Calculated properties

Within PET-OMat-S (machine-learned potential), cubic Dy2 Hf2 O7 (Fd-3m, cubic) (under uniaxial strain of +1.5% in the [110] direction) is found to have a V/N of 13 Å³/atom.